{"formula": "rhombohedral TiInTl2Cl6", "sg": "#148", "xc": "MACE-MPA-0 (machine-learned potential)", "average volume per atom [Å³ per atom]": 31.3}
{"formula": "monoclinic HgCu2SiSe2Te2", "sg": "#5", "case": "S_Te, sublattice concentration 1/8", "xc": "DFT-r2SCAN", "lattice parameter a [Å]": 12.62, "length of lattice vector b [Å]": 5.930, "c [Å]": 5.910, "mean distance between the dopant and its 4 nearest neighbours [Å]": 2.396, "ΔV_atom/V_atom [%]": -2.181}
{"formula": "monoclinic Ca2N2S", "sg": "#15", "case": "(010) surface plane, film 3.9 angstroms in thickness", "xc": "DFT-HSE06", "calculated direct gap E_g,dir [eV]": 1.035}
{"formula": "Zr2Rh3Si", "sg": "R-3m", "case": "neutral Si-on-Rh antisite, 24-atom cell, from the pure elements", "xc": "WC", "remark": "doubtful: it includes the strain energy of another functional's geometry", "formation enthalpy [eV]": 0.42}
{"formula": "monoclinic Ru2O5", "sg": "#15", "case": "N_O (site 3 of 3), sublattice concentration 1/20", "xc": "mBEEF", "remark": "doubtful: it includes the strain energy of another functional's geometry", "substitution energy E_sub [eV]": 3.10}
{"formula": "Mn2SnS4", "sg": "Cmmm", "case": "N substituting for S (5-fold site), 1 in 16", "xc": "PBEsol+DMFT", "largest local d moment surviving at long times in the paramagnet [Bohr magnetons]": 4.724, "largest unscreened (instantaneous) d-shell local moment [Bohr magnetons]": 4.755}
{"formula": "monoclinic AlMnB", "sg": "#12", "case": "(010) surface plane, film 7.3 angstroms in thickness", "xc": "DFT (LDA)", "remark": "doubtful: it includes the strain energy of another functional's geometry", "specific surface energy [J m-2]": 2.94}
{"formula": "trigonal IrK2F6", "sg": "#164", "case": "Sr_K, sublattice concentration 1/6", "xc": "DFT (LDA)", "total spin moment m_s of the cell [Bohr magnetons]": 2, "largest single-site spin moment (m_max) [Bohr magnetons]": 0.448}
{"formula": "Cu2ZnGeSe4", "sg": "I-4", "xc": "PET-MAD-S 1.6 (machine-learned potential)", "isotropic shear modulus μ (Hill approximation) [GPa]": 27.15, "Hill-averaged Young's modulus [GPa]": 71.10, "elastic modulus C11 [GPa]": 84.06, "elastic modulus C12 [GPa]": 50.95, "elastic modulus C13 [GPa]": 51.39, "elastic modulus C33 [GPa]": 83.36}
{"formula": "orthorhombic Pt4NiSc", "sg": "#65", "xc": "MACE-MPA-0 (machine-learned potential)", "ΔE_f [eV per atom]": -0.52}
{"formula": "WMoSSe3", "sg": "Pm", "case": "sheet, 1 layer", "xc": "DFT-r2SCAN", "remark": "doubtful", "CBM depth below vacuum [eV]": 4.13}
{"formula": "La2Pt4PdGa3", "sg": "C222", "case": "Sn substituting for Ga (8-fold site), 1 in 9", "xc": "PET-OMAD-S (machine-learned potential)", "substitution energy E_sub [eV]": -0.15}
{"formula": "HfNi4Ga3", "sg": "P4/mmm", "xc": "DFT-r2SCAN", "remark": "doubtful: two programs disagree under PBEsol", "c [Å]": 5.933}
{"formula": "cubic GaCuIrV", "sg": "#216", "case": "(110) surface plane, film 14.7 angstroms in thickness", "xc": "DFT-PBEsol", "net magnetic moment μ [μ_B/atom]": 0.12}
{"formula": "In5Al3As4Sb4", "sg": "R3m", "xc": "TPSSh", "calculated ε(lowest unoccupied) − ε(highest occupied) [eV]": 0.137}
{"formula": "orthorhombic Ga2Ba3Ge2", "sg": "#71", "case": "Pb_Ga, sublattice concentration 1/10", "xc": "DFT-HSE06", "remark": "doubtful: it includes the strain energy of another functional's geometry", "substitution energy E_sub [eV]": 0.33}
{"formula": "Sc2Pt4ZnSi3", "sg": "P-4m2", "case": "neutral Pt interstitial, 30-atom cell", "xc": "DFT (LDA)", "D(E) averaged from about 0.4 eV below to about 0.4 eV above E_F [states/eV per atom]": 0.573}
{"formula": "monoclinic SnTaSSe3", "sg": "#6", "xc": "r2SCAN+D3(BJ)", "ΔE_f [eV per atom]": -0.71}
{"formula": "thortveitite-type Sc2Si2O7", "case": "Li_Si, sublattice concentration 1/6", "xc": "RS-DDH", "calculated widest gap in the density of states around E_F [eV]": 3.450, "calculated ε(lowest unoccupied) − ε(highest occupied) [eV]": 2.773, "total spin moment m_s of the cell [Bohr magnetons]": 3, "largest single-site spin moment (m_max) [Bohr magnetons]": 0.683}
{"formula": "triclinic ordered In3Te2Se0.5S1.5", "sg": "#1", "xc": "PET-OMat-S (machine-learned potential)", "average volume per atom [Å³ per atom]": 28.0}
{"formula": "trigonal Bi2FeZr6", "sg": "#157", "case": "Sn_Bi, sublattice concentration 1/6", "xc": "PET-OMat-S (machine-learned potential)", "substitution energy E_sub [eV]": -0.50}
{"formula": "orthorhombic Au2Cu2Co3Sc2", "sg": "#42", "xc": "DFT-r2SCAN", "net magnetic moment μ [μ_B/atom]": 0.40}
{"formula": "rhombohedral GaPt3Sc4", "sg": "#166", "xc": "DFT-PBEsol", "D(E) averaged from about 0.2 eV below to about 0.2 eV above E_F [states/eV per atom]": 0.625, "isotropic shear modulus μ (Hill approximation) [GPa]": 38.77, "Hill-averaged Young's modulus [GPa]": 105.9, "elastic modulus C11 [GPa]": 200.6, "elastic modulus C12 [GPa]": 107.3, "elastic modulus C13 [GPa]": 91.22}
{"formula": "orthorhombic NiB", "sg": "#63", "case": "Sn_Ni, sublattice concentration 1/12", "xc": "DFT-r2SCAN", "lattice parameter a [Å]": 3.066, "length of lattice vector b [Å]": 7.387, "c [Å]": 2.987, "mean distance between the dopant and its 7 nearest neighbours [Å]": 2.355, "ΔV_atom/V_atom [%]": 7.071}